Computed values

Task: estimate the ωB97M-V/SMD//B3LYP-D4 result for the third transition state in the aqueous cleavage of the Ge-Ge bond of GeH(OH)2-GeH3 (a cluster model of germanium) by HF2⁻ with NH4⁺ (3 further explicit waters, etchant at 1 mol/L, its parts already together, associative path; at this point: H transfer).
Answer: intrinsic atomic orbital charge on the central Ge 1.54 e and intrinsic atomic orbital charge on the leaving Ge -0.16 e

Task: estimate the ωB97M-V/SMD//B3LYP-D4 result for the second transition state for NH₃-assisted hydrolysis of the Ge–Si bond in the SiGe cluster model GeH₃-SiH₃ in aqueous solution (3 further explicit waters, etchant at 1 mol/L, direct path with no adduct; at this point: H transfer).
Answer: intrinsic atomic orbital charge on the central Ge 0.79 e and intrinsic atomic orbital charge on the leaving Si -0.01 e

Task: estimate the ωB97M-V/SMD//B3LYP-D4 result for the second intermediate in the aqueous cleavage of the Ge-Ge bond of Ge(GeH3)(OH)F-GeH3 (a cluster model of germanium) by HF (3 further explicit waters, etchant at 1 mol/L, associative path; at this point: with the bond broken and a new group on the center).
Answer: intrinsic atomic orbital charge on the central Ge 1.44 e and intrinsic atomic orbital charge on the leaving Ge -0.32 e